According to DFT (PBEsol), an ultrathin sheet of HfZrSn2Te8 has a WF of 5.2 eV.

At the revPBE level, an ultrathin sheet of TiCl3 shows a WF of 5.0 eV.

According to DFT (PBE), an ultrathin sheet of SnSeTe (same cell size and shape as MoSeTe) (remark: doubtful) has a WF of 5.7 eV.

According to DFT (PBE), an ultrathin sheet of ZrTaSe4 has a WF of 4.9 eV.

At the DFT-LDA level, an ultrathin sheet of TiBr3 (strained -0.75% along both in-plane axes) shows a WF of 5.0 eV.

At the DFT (PBEsol) level, an ultrathin sheet of VSnS4 (uniaxially strained in-plane by -2%, normal to a shortest lattice vector) shows a WF of 5.9 eV.

At the DFT-LDA level, an ultrathin sheet of YCl shows a WF of 4.9 eV.

According to revPBE, an ultrathin sheet of TiSe2 (strained +1% along both in-plane axes) (remark: doubtful) has a WF of 5.2 eV.